Calculated properties

HfO2(-111) (monoclinic, fluorinated surface, 18.3 F/nm²), reaction Hf* + 4 F* + 2 CH3OH(g) → Hf vacancy + HfF2(OCH3)2(g) + 2 HF(g) at a top Hf atom (originally bonded to 6 F; already out on the surface, 6.3 Å from its lattice site), in a rebuilt form of the surface, 1.31 nm² cell by HSE06-D3(BJ)//r2SCAN+rVV10 (remark: r2SCAN+rVV10 missed its lab check on which materials etch; the surface has many rebuilt forms, and lower ones may exist; the surface is metastable, as it has a lower form) => net reaction energy per atom removed 3.18 eV